A neutral vacant silver site in Ag3Ge2Si3P6 in I-43m was studied in DFT (r2SCAN), where its vacancy-induced change in total magnetic moment equals 0.00 μB.
Within DFT (r2SCAN), a neutral vacant nickel site in intermetallic Mo2NiRu in Pmmn is found to have a vacancy-induced change in total magnetic moment of 0.00 μB.
A neutral vacant sulfur site in In4GeS3 in I4/mmm was studied in DFT (r2SCAN), where its vacancy-induced change in total magnetic moment equals 0.00 μB.
Within DFT (r2SCAN), a neutral vacant nitrogen site in NaCa3Zr4N8 (sodium calcium zirconium nitride) in R-3m is found to have a vacancy-induced change in total magnetic moment of -2.31 μB.
A neutral Sb vacancy in InSbSe in P3m1 was studied in r2SCAN+rVV10, where its vacancy-induced change in total magnetic moment equals 1.04 μB.
Within DFT (r2SCAN), a neutral vacant oxygen site in NASICON-type NaTi2(AsO4)3 is found to have a vacancy-induced change in total magnetic moment of 0.00 μB.
Within DFT (r2SCAN), a neutral vacant selenium site in TlCu2Se2 (thallium copper selenide) in I4/mmm is found to have a vacancy-induced change in total magnetic moment of 0.00 μB.
Within DFT (r2SCAN), a neutral vacant oxygen site in Ti3VO6 (titanium vanadium oxide) in R3 is found to have a vacancy-induced change in total magnetic moment of 0.00 μB.
A neutral vacant oxygen site in Ta2TeO8 in P2_1/c was studied in DFT (r2SCAN), where its vacancy-induced change in total magnetic moment equals 0.00 μB.
Within DFT (r2SCAN), a neutral vacant oxygen site in LiSr2IrO6 (lithium strontium iridium oxide) in I4/m is found to have a vacancy-induced change in total magnetic moment of 0.69 μB.
Within DFT (r2SCAN), a neutral Zn vacancy in Cu2Mg5Zn10Te16 in I-42m is found to have a vacancy-induced change in total magnetic moment of 0.00 μB.
Within DFT (r2SCAN), a neutral vacant silicon site in V2SiO4 in Imma is found to have a vacancy-induced change in total magnetic moment of 1.53 μB.
Within r2SCAN+U, a neutral O vacancy in Li3FeAl2O6 in I-42d is found to have a vacancy-induced change in total magnetic moment of 0.00 μB.
A neutral vacant yttrium site in Y2CoOs3Si4 (yttrium cobalt osmium silicide) in C222 was studied in DFT (r2SCAN), where its vacancy-induced change in total magnetic moment equals 0.00 μB.
A neutral vacant oxygen site in Ca3Mn2Si4O14 in C2/c was studied in r2SCAN+U, where its vacancy-induced change in total magnetic moment equals 2 μB.
Within DFT (r2SCAN), a neutral Te vacancy in Ca4SiTe2 in Cc is found to have a vacancy-induced change in total magnetic moment of 0.00 μB.
A neutral vacant tellurium site in NaBa3GaAs2Te2 in P2_1/c was studied in r2SCAN+rVV10, where its vacancy-induced change in total magnetic moment equals 1.04 μB.
Within DFT (r2SCAN), a neutral vacant zirconium site in BaSrZrNbO6 in R-3 is found to have a vacancy-induced change in total magnetic moment of 0.00 μB.
Within DFT (r2SCAN), a neutral vacant iron site in intermetallic MnFeNi4Rh2 in P4mm is found to have a vacancy-induced change in total magnetic moment of -2.08 μB.
A neutral vacant nitrogen site in MnTiN2 (manganese titanium nitride) in R-3m was studied in DFT (r2SCAN), where its vacancy-induced change in total magnetic moment equals 0.48 μB.
A neutral vacant oxygen site in lithium aluminium oxide in Fd-3m was studied in DFT (r2SCAN), where its vacancy-induced change in total magnetic moment equals 0.00 μB.
A neutral vacant beryllium site in SrBe3O4 (strontium beryllium oxide) in P-62c was studied in DFT (r2SCAN), where its vacancy-induced change in total magnetic moment equals 2 μB.
Within DFT (r2SCAN), a neutral vacant iron site in intermetallic ScFePt2 in I4/mmm is found to have a vacancy-induced change in total magnetic moment of -2.63 μB.
A neutral vacant sulfur site in Lu3CuS5 (lutetium copper sulfide) in P2/m was studied in r2SCAN+rVV10, where its vacancy-induced change in total magnetic moment equals 0.00 μB.